Simulation summary

Formula; Symmetry; Case; Theory; Net magnetic moment [μB per atom]
BaV3O8; P21/m; -; PBEsol; 0.08
Au₄MnSe₄; No. 121; -; r2SCAN+rVV10; 0.44
Co₃In₂; No. 164; -; TM; 0.84
CoCu₂; No. 164; ε_biax = -1.5% in the (0001) plane; r2SCAN; 0.58